Calculations on Cl⁺ fragment ion production via e⁻ + CH3Cl → CH3 + Cl⁺ + 2e⁻ in the gas phase with r²SCAN-D4//ωB97X-D3(BJ) yield a minimum energy thermochemically required for the reaction at 0 K of 16.42 eV.

With B2GP-PLYP-D3(BJ)//ωB97X-D3(BJ), we obtain for the gas-phase dissociative ionization e⁻ + TaF3Cl2 → TaF3Cl⁺ + Cl + 2 e⁻ (remark: not checked against measurements) a minimum energy thermochemically required for the reaction at 0 K of 11.66 eV.

With PBE0-D3(BJ)//ωB97X-D3(BJ), we obtain for the gas-phase dissociative electron attachment e⁻ + Zr(CH2Ph)Cl3 → Zr(CH2Ph)Cl2 + Cl⁻ (remark: not checked against measurements) a minimum energy thermochemically required for the reaction at 0 K of 1.17 eV.

Calculations on the gas-phase electron-impact dissociative ionization e + AlH3(C2H4) → AlH2(C2H4)⁺ + H + 2e with ωB97M-V//ωB97X-D3(BJ) (remark: not checked against measurements) yield a minimum energy thermochemically required for the reaction at 0 K of 9.61 eV.